DFT results

We ran LAK on r2SCAN geometries on a Zn atom (bonded to 4 O; 2.64 Å from the defect) at interstitial H (charge -1; as a hydroxyl; nearest metals Zn at 2.3 Å, Zn at 2.5 Å, Zn at 2.6 Å, Zn at 2.6 Å and Ga at 2.8 Å) in a-GaZnO (Ga:Zn = 1:1) (remark: such values missed their lab check; a learned potential made the glass; metals trap two of the electrons) and found that its ⁶⁷Zn quadrupolar coupling constant C_Q is 31.1 MHz. We ran r2SCAN on a Zn atom (bonded to 4 O; to 5 O without the defect; 2.35 Å from the defect) at an O vacancy holding two H (charge +2; as one H on metal and a hydroxyl; the missing O was bonded to 2 In and 2 Zn; nearest metals Zn at 1.9 Å, In at 2.4 Å, Zn at 2.7 Å, In at 2.7 Å and Zn at 3.1 Å) in a-InZnO (In:Zn = 1:2) (remark: such values missed their lab check; a learned potential made the glass) and found that its ⁶⁷Zn quadrupolar coupling constant C_Q is 20.5 MHz and its electric-field-gradient (EFG) asymmetry η is 0.79. When a Zn atom (neighbours O at 1.92, 1.98 and 2.08 Å; H at 1.75 Å; nearest metal Zn at 2.95 Å; 1.75 Å from the defect) at an O vacancy with one H 3.0 Å away (charge -1; as H on metal; the missing O was bonded to 2 Ga and 2 Zn; the metals nearest to the vacant site are Ga at 1.1 Å, Ga at 1.7 Å, Zn at 2.5 Å, Ga at 3.2 Å and Zn at 3.4 Å) in a-GaZnO (Ga:Zn = 2:1) is calculated with r2SCAN (remark: such values missed their lab check; a learned potential made the glass; metals trap two of the electrons; includes a lasting rearrangement of the glass), the ⁶⁷Zn quadrupolar coupling constant C_Q is -20.7 MHz and the electric-field-gradient (EFG) asymmetry η is 0.81. We ran r2SCAN on a Zn atom (neighbours O at 1.94, 1.98 and 1.98 Å; H at 1.62 Å; nearest metal Zn at 2.78 Å; 1.62 Å from the defect) at an O vacancy holding one H (charge -1; as H on metal; the missing O was bonded to 1 Ga and 3 Zn; nearest metals Zn at 1.7 Å, Ga at 1.8 Å, Zn at 2.1 Å, Zn at 2.1 Å and Ga at 3.4 Å) in amorphous In-Ga-Zn-O (In:Ga:Zn = 1:3:6) (remark: such values missed their lab check; a learned potential made the glass; it may ionize in a larger cell; metals trap two of the electrons, and in HSE06 such forms are almost never as stable as charge +1) and found that its ⁶⁷Zn quadrupolar coupling constant C_Q is 13.3 MHz and its electric-field-gradient (EFG) asymmetry η is 0.34. We ran r2SCAN with semicore states on a Zn atom (bonded to 4 O at 1.93 to 2.06 Å) in a-InZnO (In:Zn = 1:3) (undefected host, quenched structure no. 5) (remark: such values missed their lab check; a learned potential made the glass) and found that its ⁶⁷Zn quadrupolar coupling constant C_Q is 30.2 MHz. When a Zn atom (bonded to 5 O; 3.47 Å from the defect) at an O vacancy holding one H (charge -1; as H on metal; the missing O was bonded to 1 Ga and 2 Zn; nearest metals Zn at 1.3 Å, Zn at 2.0 Å, Ga at 2.7 Å, Ga at 3.2 Å and Ga at 3.4 Å) in a-GaZnO (Ga:Zn = 1:2) is calculated with LAK on r2SCAN geometries (remark: such values missed their lab check; a learned potential made the glass; metals trap two of the electrons, and in HSE06 such forms are almost never as stable as charge +1), the ⁶⁷Zn quadrupolar coupling constant C_Q is -24.5 MHz. We ran HSE06 on r2SCAN geometries on a Zn atom (neighbours O at 1.85 and 1.94 Å; H at 1.58 Å; nearest metal Zn at 2.88 Å; 1.58 Å from the defect) at an O vacancy with one H 2.0 Å away (charge -1; as H on metal; the missing O was bonded to 1 In and 3 Zn; the metals nearest to the vacant site are In at 1.6 Å, Zn at 1.9 Å, Zn at 2.1 Å, Zn at 2.6 Å and Zn at 3.3 Å) in a-InZnO (In:Zn = 1:1) (remark: such values missed their lab check; a learned potential made the glass; it may ionize in a larger cell; metals trap two of the electrons, and in HSE06 such forms are almost never as stable as charge +1) and found that its ⁶⁷Zn quadrupolar coupling constant C_Q is 55.3 MHz and its electric-field-gradient (EFG) asymmetry η is 0.51. When a Zn atom (bonded to 4 O at 1.92 to 1.99 Å) in amorphous In-Zn oxide (In:Zn = 2:1) (defect-free, quenched sample 3) is calculated with r2SCAN with semicore states (remark: such values missed their lab check; a learned potential made the glass), the ⁶⁷Zn quadrupolar coupling constant C_Q is -14.4 MHz. We ran HSE06 on r2SCAN geometries on a Zn atom (bonded to 5 O; 3.12 Å from the defect) at an O vacancy holding one H (charge +1; as H on metal; the missing O was bonded to 4 In; nearest metals In at 2.1 Å, In at 2.2 Å, In at 2.4 Å, In at 2.7 Å and Zn at 3.0 Å) in amorphous In-Ga-Zn-O (In:Ga:Zn = 2:1:3) (remark: such values missed their lab check; a learned potential made the glass) and found that its ⁶⁷Zn quadrupolar coupling constant C_Q is 9.1 MHz. When a Zn atom (bonded to 4 O; 2.27 Å from the defect) at interstitial H (charge +1; as a hydroxyl; nearest metals Zn at 2.3 Å, Zn at 2.4 Å, Zn at 2.5 Å, Zn at 2.5 Å and Zn at 2.8 Å) in amorphous In-Zn oxide (In:Zn = 1:5) is calculated with HSE06 on r2SCAN geometries (remark: such values missed their lab check; a learned potential made the glass; the sign means little, as η is near 1), the ⁶⁷Zn quadrupolar coupling constant C_Q is 16.6 MHz. When a Zn atom (bonded to 5 O; 3.64 Å from the defect) at an O vacancy with one H 2.0 Å away (charge -1; as H on metal; the missing O was bonded to 1 In, 1 Ga and 1 Zn; the metals nearest to the vacant site are Zn at 1.6 Å, Ga at 1.7 Å, In at 2.3 Å, Zn at 3.4 Å and In at 3.4 Å) in amorphous In-Ga-Zn-O (In:Ga:Zn = 5:1:6) is calculated with r2SCAN (remark: such values missed their lab check; a learned potential made the glass; it may ionize in a larger cell; metals trap two of the electrons, and in HSE06 such forms are almost never as stable as charge +1), the ⁶⁷Zn quadrupolar coupling constant C_Q is -23.8 MHz and the electric-field-gradient (EFG) asymmetry η is 0.26. We ran r2SCAN on a Zn atom (bonded to 4 O; 3.60 Å from the defect) at interstitial H (charge -1; as H on metal; nearest metals Zn at 1.7 Å, In at 2.0 Å, Zn at 2.8 Å, In at 3.3 Å and Zn at 3.4 Å) in amorphous In-Ga-Zn oxide (In:Ga:Zn = 1:1:4) (remark: such values missed their lab check; a learned potential made the glass; usually not the lowest form at this charge) and found that its ⁶⁷Zn quadrupolar coupling constant C_Q is 30.4 MHz and its electric-field-gradient (EFG) asymmetry η is 0.56. We ran LAK on r2SCAN geometries on a Zn atom (bonded to 5 O; 3.65 Å from the defect) at interstitial H (charge +1; as a hydroxyl; nearest metals Ga at 2.4 Å, Ga at 2.5 Å, Ga at 2.9 Å, Ga at 3.0 Å and Ga at 3.0 Å) in a-GaZnO (Ga:Zn = 5:1) (remark: such values missed their lab check; a learned potential made the glass) and found that its ⁶⁷Zn quadrupolar coupling constant C_Q is -11.3 MHz. When a Zn atom (bonded to 4 O at 1.94 to 2.07 Å) (the lower in coupling of 2 such) in a-GaZnO (Ga:Zn = 1:5) (undefected host, quenched structure no. 4) is calculated with r2SCAN with semicore states (remark: such values missed their lab check; a learned potential made the glass), the ⁶⁷Zn quadrupolar coupling constant C_Q is 13.0 MHz. We ran HSE06 on r2SCAN geometries on a Zn atom (bonded to 4 O; 3.46 Å from the defect) at an O vacancy holding one H (charge -1; as H on metal; the missing O was bonded to 2 In and 1 Ga; nearest metals In at 2.0 Å, Ga at 2.2 Å, In at 2.3 Å, In at 3.4 Å and Ga at 3.6 Å) in amorphous In-Ga-Zn oxide (In:Ga:Zn = 3:1:1) (remark: such values missed their lab check; a learned potential made the glass; metals trap two of the electrons, and in HSE06 such forms are almost never as stable as charge +1) and found that its ⁶⁷Zn quadrupolar coupling constant C_Q is 39.5 MHz. We ran r2SCAN on a Zn atom (bonded to 4 O; 3.25 Å from the defect) at interstitial H (charge +1; as a hydroxyl; nearest metals Zn at 2.6 Å, In at 2.6 Å, In at 2.7 Å, In at 2.7 Å and In at 2.8 Å) in amorphous In-Ga-Zn-O (In:Ga:Zn = 5:1:3) (remark: such values missed their lab check; a learned potential made the glass) and found that its ⁶⁷Zn quadrupolar coupling constant C_Q is -17.8 MHz and its electric-field-gradient (EFG) asymmetry η is 0.35.